DFT results

According to r²SCAN with semicore states, a Zn atom (bonded to 4 O at 1.93 to 2.01 Å) in amorphous multicomponent oxide with In, Ga and Zn cations in a mole ratio of 2:1:3 (pristine, quenched model 7) (remark: such values missed their lab check; a learned potential made the glass) has a quadrupole coupling C_Q of ⁶⁷Zn of -17.8 MHz. At the HSE06 on r²SCAN geometries level, a Zn atom (bonded to 4 O; 3.47 Å from the defect) (the higher in coupling of 2 such) at an O vacancy holding one H (charge -1; as H on metal; the missing O was bonded to 2 Ga and 1 Zn; nearest metals Ga at 1.2 Å, Ga at 1.8 Å, Zn at 2.1 Å, Ga at 3.4 Å and Ga at 3.7 Å) in a-GaZnO (Ga:Zn = 1:1) (remark: such values missed their lab check; a learned potential made the glass; metals trap two of the electrons) shows a quadrupole coupling C_Q of ⁶⁷Zn of 14.4 MHz. At the HSE06 on r²SCAN geometries level, a Zn atom (bonded to 4 O; 2.37 Å from the defect) at interstitial H (charge +1; as a hydroxyl; nearest metals Zn at 2.4 Å, Zn at 2.4 Å, Zn at 2.5 Å, Zn at 2.6 Å and Zn at 2.7 Å) in amorphous In-Zn oxide (In:Zn = 1:5) (remark: such values missed their lab check; a learned potential made the glass; includes a lasting rearrangement of the glass) shows a quadrupole coupling C_Q of ⁶⁷Zn of -15.1 MHz. According to r2SCAN meta-GGA, a Zn atom (bonded to 3 O and 1 H; to 4 O without the defect; 1.69 Å from the defect) at an O vacancy holding two H (charge +2; as one H on metal and a hydroxyl; the missing O was bonded to 4 Zn; nearest metals Zn at 1.8 Å, Zn at 1.9 Å, Zn at 2.1 Å, Zn at 2.4 Å and Zn at 3.4 Å) in a-GaZnO (Ga:Zn = 1:2) (remark: such values missed their lab check; a learned potential made the glass) has a quadrupole coupling C_Q of ⁶⁷Zn of 16.8 MHz and a field-gradient asymmetry η of 0.44. According to LAK on r²SCAN geometries, a Zn atom (bonded to 4 O at 1.92 to 2.04 Å) in amorphous In-Ga-Zn oxide (In:Ga:Zn = 2:1:2) (defect-free, quenched sample 7) (remark: such values missed their lab check; a learned potential made the glass) has a quadrupole coupling C_Q of ⁶⁷Zn of -7.1 MHz. According to LAK on r²SCAN geometries, a Zn atom (neighbours O at 1.94, 1.95, 2.02 and 2.05 Å; nearest metal Ga at 2.97 Å; 2.21 Å from the defect) at interstitial H (charge +1; as a hydroxyl; nearest metals Zn at 2.2 Å, Zn at 2.6 Å, Ga at 2.7 Å, Ga at 2.8 Å and In at 2.9 Å) in amorphous multicomponent oxide with In, Ga and Zn cations in a mole ratio of 1:2:1 (remark: such values missed their lab check; a learned potential made the glass) has a quadrupole coupling C_Q of ⁶⁷Zn of 19.1 MHz and a field-gradient asymmetry η of 0.64. At the r2SCAN meta-GGA level, a Zn atom (bonded to 4 O; 3.49 Å from the defect) at an O vacancy holding two H (charge +2; as one H on metal and a hydroxyl; the missing O was bonded to 1 Ga and 3 Zn; nearest metals Ga at 1.6 Å, Zn at 2.1 Å, Zn at 2.1 Å, Zn at 2.6 Å and In at 3.4 Å) in amorphous multicomponent oxide with In, Ga and Zn cations in a mole ratio of 1:3:6 (remark: such values missed their lab check; a learned potential made the glass) shows a quadrupole coupling C_Q of ⁶⁷Zn of 13.8 MHz and a field-gradient asymmetry η of 0.45. According to r2SCAN meta-GGA, a Zn atom (bonded to 4 O; 2.46 Å from the defect) at interstitial H (charge +1; as a hydroxyl; nearest metals Zn at 2.4 Å, Zn at 2.4 Å, Zn at 2.5 Å, Zn at 2.6 Å and In at 2.6 Å) in amorphous In-Zn oxide (In:Zn = 1:2) (remark: such values missed their lab check; a learned potential made the glass) has a quadrupole coupling C_Q of ⁶⁷Zn of -21.3 MHz and a field-gradient asymmetry η of 0.67. According to LAK on r²SCAN geometries, a Zn atom (bonded to 4 O; 2.42 Å from the defect) at an O vacancy holding one H (charge +1; as H on metal; the missing O was bonded to 2 Ga and 1 Zn; nearest metals Ga at 1.8 Å, Ga at 2.2 Å, Zn at 2.4 Å, Ga at 2.9 Å and Ga at 3.1 Å) in amorphous Ga-Zn oxide (Ga:Zn = 5:1) (remark: such values missed their lab check; a learned potential made the glass) has a quadrupole coupling C_Q of ⁶⁷Zn of 40.5 MHz. According to r2SCAN meta-GGA, a Zn atom (bonded to 4 O; 3.02 Å from the defect) at an O vacancy holding two H (charge 0; as two H on metals; the missing O was bonded to 2 In and 1 Ga; nearest metals Ga at 1.8 Å, In at 2.1 Å, In at 2.5 Å, Ga at 3.0 Å and Zn at 3.0 Å) in amorphous multicomponent oxide with In, Ga and Zn cations in a mole ratio of 2:3:1 (remark: such values missed their lab check; a learned potential made the glass; the sign means little, as η is near 1) has a quadrupole coupling C_Q of ⁶⁷Zn of -17.7 MHz and a field-gradient asymmetry η of 0.92. At the r2SCAN meta-GGA level, a Zn atom (bonded to 4 O; to 5 O without the defect; 2.90 Å from the defect) at interstitial H (charge -1; as H on metal; nearest metals Zn at 1.6 Å, Ga at 1.8 Å, Zn at 2.9 Å, Ga at 3.0 Å and Ga at 3.3 Å) in amorphous multicomponent oxide with In, Ga and Zn cations in a mole ratio of 1:1:2 (remark: such values missed their lab check; a learned potential made the glass; usually not the lowest form at this charge; includes a lasting rearrangement of the glass) shows a quadrupole coupling C_Q of ⁶⁷Zn of -23.3 MHz and a field-gradient asymmetry η of 0.61. At the LAK on r²SCAN geometries level, a Zn atom (neighbours O at 1.88, 1.89 and 1.92 Å; nearest metal Ga at 3.04 Å; 2.85 Å from the defect) at an O vacancy (charge +2; the missing O was bonded to 1 In and 3 Zn; nearest metals Zn at 2.0 Å, Zn at 2.5 Å, In at 2.5 Å, Zn at 2.9 Å and Zn at 3.2 Å) in amorphous InGaZnO4 of low density (4.75 g/cm³) (remark: such values missed their lab check; a learned potential made the glass) shows a quadrupole coupling C_Q of ⁶⁷Zn of 54.7 MHz and a field-gradient asymmetry η of 0.18. At the r2SCAN meta-GGA level, a Zn atom (bonded to 3 O; to 4 O without the defect; 3.42 Å from the defect) at an O vacancy with one H 3.6 Å away (charge -1; as H on metal; the missing O was bonded to 1 In and 3 Zn; the metals nearest to the vacant site are In at 2.0 Å, Zn at 2.1 Å, In at 2.4 Å, In at 2.6 Å and Zn at 3.1 Å) in a-InZnO (In:Zn = 1:1) (remark: such values missed their lab check; a learned potential made the glass; it may ionize in a larger cell; metals trap two of the electrons, and in HSE06 such forms are almost never as stable as charge +1) shows a quadrupole coupling C_Q of ⁶⁷Zn of 50.7 MHz and a field-gradient asymmetry η of 0.52. At the HSE06 on r²SCAN geometries level, a Zn atom (bonded to 5 O; 3.14 Å from the defect) at an O vacancy holding two H (charge 0; as two H on metals; the missing O was bonded to 1 In and 3 Zn; nearest metals In at 2.0 Å, Zn at 2.1 Å, Zn at 2.1 Å, Zn at 2.3 Å and In at 3.3 Å) in a-InZnO (In:Zn = 1:3) (remark: such values missed their lab check; a learned potential made the glass; the sign means little, as η is near 1) shows a quadrupole coupling C_Q of ⁶⁷Zn of -11.8 MHz. At the HSE06 on r²SCAN geometries level, a Zn atom (bonded to 4 O; 2.98 Å from the defect) at interstitial H (charge +1; as a hydroxyl; nearest metals In at 2.7 Å, Zn at 2.9 Å, In at 3.0 Å, Zn at 3.0 Å and In at 3.0 Å) in amorphous multicomponent oxide with In, Ga and Zn cations in a mole ratio of 2:2:1 (remark: such values missed their lab check; a learned potential made the glass; includes a lasting rearrangement of the glass; the sign means little, as η is near 1) shows a quadrupole coupling C_Q of ⁶⁷Zn of -24.7 MHz. At the r2SCAN meta-GGA level, a Zn atom (bonded to 5 O; 3.50 Å from the defect) at interstitial H (charge -1; as H on metal; nearest metals Ga at 1.7 Å, Zn at 1.7 Å, Ga at 2.4 Å, In at 2.9 Å and In at 2.9 Å) in amorphous multicomponent oxide with In, Ga and Zn cations in a mole ratio of 3:2:1 (remark: such values missed their lab check; a learned potential made the glass; usually not the lowest form at this charge) shows a quadrupole coupling C_Q of ⁶⁷Zn of 4.5 MHz and a field-gradient asymmetry η of 0.53. At the r²SCAN with semicore states level, a Zn atom (bonded to 4 O at 1.88 to 2.14 Å) in a-GaZnO (Ga:Zn = 1:5) (pristine, quenched model 3) (remark: such values missed their lab check; a learned potential made the glass) shows a quadrupole coupling C_Q of ⁶⁷Zn of 27.7 MHz. At the LAK on r²SCAN geometries level, a Zn atom (bonded to 5 O; 3.44 Å from the defect) at an O vacancy holding two H (charge 0; as two H on metals; the missing O was bonded to 4 Zn; nearest metals Zn at 1.9 Å, Zn at 1.9 Å, Zn at 1.9 Å, Zn at 2.2 Å and Ga at 3.5 Å) in amorphous multicomponent oxide with In, Ga and Zn cations in a mole ratio of 5:1:6 (remark: such values missed their lab check; a learned potential made the glass) shows a quadrupole coupling C_Q of ⁶⁷Zn of -7.1 MHz. According to r2SCAN meta-GGA, a Zn atom (bonded to 4 O; 2.67 Å from the defect) at interstitial H (charge -1; as H on metal; nearest metals Zn at 1.6 Å, Ga at 1.9 Å, Ga at 2.7 Å, Zn at 2.7 Å and Zn at 3.6 Å) in amorphous multicomponent oxide with In, Ga and Zn cations in a mole ratio of 1:3:2 (remark: such values missed their lab check; a learned potential made the glass; usually not the lowest form at this charge; the sign means little, as η is near 1) has a quadrupole coupling C_Q of ⁶⁷Zn of -17.5 MHz and a field-gradient asymmetry η of 0.97. At the HSE06 on r²SCAN geometries level, a Zn atom (bonded to 4 O; 3.70 Å from the defect) at an O vacancy (charge 0; the missing O was bonded to 3 Ga; nearest metals Ga at 1.4 Å, Ga at 2.2 Å, Ga at 2.8 Å, Zn at 3.3 Å and Ga at 3.3 Å) in a-GaZnO (Ga:Zn = 2:1) (remark: such values missed their lab check; a learned potential made the glass) shows a quadrupole coupling C_Q of ⁶⁷Zn of -17.0 MHz. At the HSE06 on r²SCAN geometries level, a Zn atom (bonded to 4 O; 3.83 Å from the defect) at an O vacancy holding one H (charge +1; as H on metal; the missing O was bonded to 2 In and 2 Zn; nearest metals In at 1.9 Å, Zn at 2.0 Å, Zn at 2.2 Å, In at 3.0 Å and Ga at 3.0 Å) in amorphous In-Ga-Zn oxide (In:Ga:Zn = 1:1:4) (remark: such values missed their lab check; a learned potential made the glass) shows a quadrupole coupling C_Q of ⁶⁷Zn of 21.9 MHz. According to HSE06 on r²SCAN geometries, a Zn atom (bonded to 4 O; 2.86 Å from the defect) at an O vacancy holding one H (charge +1; as H on metal; the missing O was bonded to 1 In, 2 Ga and 1 Zn; nearest metals Ga at 1.8 Å, In at 2.3 Å, Ga at 2.8 Å, Zn at 2.9 Å and Zn at 3.2 Å) in amorphous multicomponent oxide with In, Ga and Zn cations in a mole ratio of 1:4:1 (remark: such values missed their lab check; a learned potential made the glass) has a quadrupole coupling C_Q of ⁶⁷Zn of 24.3 MHz. According to LAK on r²SCAN geometries, a Zn atom (bonded to 4 O at 1.94 to 2.03 Å) in a-InZnO (In:Zn = 2:1) (pristine, quenched model 8) (remark: such values missed their lab check; a learned potential made the glass) has a quadrupole coupling C_Q of ⁶⁷Zn of -21.9 MHz.